First-principles data

r²SCAN run on monoclinic HfO2 in P21/c, Si on Hf's site next to interstitial H, charge -1 finished: O Bader charge averaged over 2 atoms located 2.0 Å from the center of the defect = -1.50 e, Bader charge on a single O atom at 2.1 Å from the defect centre = -1.49 e, O Bader charge averaged over 4 atoms located 2.5 Å from the center of the defect = -1.29 e, Hf Bader charge averaged over 2 atoms located 3.4 Å from the center of the defect = 2.63 e, Hf Bader charge averaged over 2 atoms located 3.5 Å from the center of the defect = 2.65 e, Bader charge on a single Hf atom at 3.6 Å from the defect centre = 2.64 e